Simulation summary

## silicon diffusion in the W lattice
PBEsol results
remark: the same calculation in r2SCAN missed its lab check
energy of the substitutional Si above the most stable state of Si there: 0.00 eV
energy of the pair of substitutional Si and a vacancy on W sites above the most stable state of Si there: 3.13 eV